r2SCAN meta-GGA gives SrMg2SnSi (strontium magnesium tin silicide) [I4mm] a ΔHf of -0.43 eV per atom.
SCAN+rVV10 predicts that LaPtPdIn [P-6m2] (remark: doubtful: it includes the strain energy of another functional's geometry) has a ΔHf of -0.98 eV per atom.
r2SCAN meta-GGA predicts that Fe2PtNi4 intermetallic [Cm] has a ΔHf of -0.11 eV per atom.
DFT-LDA gives CsKNH5 [Cm] a ΔHf of -0.40 eV per atom.
DFT (PBEsol) predicts that Ca6Sn2O (calcium tin oxide) [Fm-3m] has a ΔHf of -1.15 eV per atom.
r2SCAN meta-GGA gives Rb2ZrSb2 (rubidium zirconium antimonide) [Ibam] a ΔHf of -0.67 eV per atom.
r2SCAN meta-GGA predicts that Ag2FeSnSeS3 [Pmn2_1] (remark: not the ground state; doubtful: it includes the strain energy of another functional's geometry) has a ΔHf of -0.35 eV per atom.
rev-vdW-DF2 predicts that Sb5As3Se12 [Pm] has a ΔHf of -0.19 eV per atom.
HSE06 hybrid DFT predicts that H2MgHgO2F2 [Pm] (remark: doubtful: it includes the strain energy of another functional's geometry) has a ΔHf of -1.77 eV per atom.
DFT-LDA predicts that Al3Ga3PAs5 [R3] (remark: doubtful: it includes the strain energy of another functional's geometry) has a ΔHf of -0.42 eV per atom.
HSE06 hybrid DFT predicts that BaCoGa6 intermetallic [P4/mmm] has a ΔHf of -0.26 eV per atom.
HSE06 hybrid DFT predicts that SrTcO3 (strontium technetium oxide) [C2/m] has a ΔHf of -2.09 eV per atom.
r2SCAN+D3(BJ)-ATM predicts that Ba2SrWO6 (barium strontium tungsten oxide) [C2/m] has a ΔHf of -3.04 eV per atom.
DFT (PBEsol) gives CsCaAt3 [Cmcm] a ΔHf of -1.56 eV per atom.
r2SCAN meta-GGA gives Hf9Ta2NbO3 (hafnium tantalum niobium oxide) [P-3m1] a ΔHf of -1.13 eV per atom.
PET-MAD-S 1.6 (machine-learned potential) predicts that WTa4Nb2 [Cm] has a ΔHf of -0.02 eV per atom.
DFT (PBEsol) predicts that MgSc6Ir5 intermetallic [Immm] has a ΔHf of -0.86 eV per atom.
DFT (PBEsol) gives BaGe7As12 [R-3] a ΔHf of -0.14 eV per atom.
TPSS predicts that SrPt4P6 (strontium platinum phosphide) [C2/c] (remark: doubtful: it includes the strain energy of another functional's geometry) has a ΔHf of -0.74 eV per atom.
DFT (PBEsol) predicts that Pb4SnS2Se3 [Cm] (remark: doubtful: it relaxed to a cell whose proportions differ from the given one's by over 8%) has a ΔHf of -0.53 eV per atom.
r2SCAN meta-GGA gives RhGaSb (rhodium gallium antimonide) [F-43m] a ΔHf of -0.45 eV per atom.
DFT-LDA predicts that MgTaRu2 intermetallic [Fm-3m] (remark: doubtful: it includes the strain energy of another functional's geometry) has a ΔHf of -0.29 eV per atom.
MACE-MPA-0 (machine-learned potential) predicts that TaAsTe [Immm] has a ΔHf of -0.42 eV per atom.
PET-MAD-S 1.6 (machine-learned potential) predicts that PdPt2F9 (palladium platinum fluoride) [P321] has a ΔHf of -1.38 eV per atom.